DFT results

Formula & Space group & measured & Functional & ε$_∞$ (r2SCAN) \\
\hline
CdBe$_4$Te$_5$ & I$\bar{4}$ & - & r²SCAN & 7.11 \\
Ag$_2$HgSiO$_4$ & Pmn2$_1$ & - & r²SCAN & 5.30 \\
AgCu$_2$TaSe$_4$ & P$\bar{4}$2m & - & r²SCAN & 6.00 \\
Pb$_2$WO$_5$ & C2/m & - & r²SCAN & 4.33 \\
KAgZrS3 & P21/m & - & r²SCAN & 5.91 \\
Cd$_5$TeS$_4$ & I$\bar{4}$ & - & r²SCAN & 5.98 \\
Ag$_8$Cd$_4$TiSi$_3$Te$_8$Se$_8$ & C2 & - & r²SCAN & 8.54 \\
hexagonal CdTe & - & CdTe (sphalerite, F-43m): electronic permittivity = 7.19 & r²SCAN & 7.28 \\
Ac$_2$O$_3$ & Ia$\bar{3}$ & - & r²SCAN & 3.77 \\
Sr3Ga2O6 & C2/m & - & r²SCAN & 3.62 \\
CdZnTe$_2$ & I$\bar{4}$2d & - & r²SCAN & 7.74 \\
ZnGeSbAs & Cc & - & r²SCAN & 16.25 \\
Ga$_2$Si$_3$O$_9$ & P6$_3$/mcm & - & r²SCAN & 3.22 \\
BiMg$_2$O$_4$ & Pmna & - & r²SCAN & 4.67 \\
Ag$_3$ScCl$_6$ & R$\bar{3}$ & - & r²SCAN & 4.01 \\
Ba$_4$SrSn$_5$O$_{15}$ & P4/mmm & - & r²SCAN & 4.25 \\
Ag$_2$CdSnTe$_2$Se$_2$ & C2 & - & r²SCAN & 10.73 \\
Ca$_3$GeO & Pnma & - & r²SCAN & 12.95 \\
RbSbF$_5$ & P1 & - & r²SCAN & 2.15 \\
AgIrS$_2$ & R$\bar{3}$m & - & r²SCAN & 10.75 \\
Na$_3$Ca$_3$AlP$_4$ & P6$_3$mc & - & r²SCAN & 6.35 \\
wolframite-type MgMoO$_4$ & - & - & r²SCAN & 4.49 \\
MgZn$_7$Se$_8$ & F$\bar{4}$3m & - & r²SCAN & 6.11 \\
SrSi$_2$ & Pnma & - & r²SCAN & 11.99 \\
NaGaTe2 & No. 140 & - & r²SCAN & 8.35 \\
Cu$_2$GaAlTe$_4$ & I$\bar{4}$ & - & r²SCAN & 9.99 \\
G-La$_2$Si$_2$O$_7$ & P2$_1$/c & - & r²SCAN & 3.22 \\
Ba(SCN)2 & C2/c & - & r²SCAN & 3.27 \\
tetragonal ZnP$_2$ & - & - & r²SCAN & 9.01 \\
CaZn$_2$N$_2$ & P$\bar{3}$m1 & - & r²SCAN & 7.01 \\
BaBiO(BO3) & Pnma & - & r²SCAN & 3.83 \\
rock-salt PbPo & - & - & r²SCAN & 34.84 \\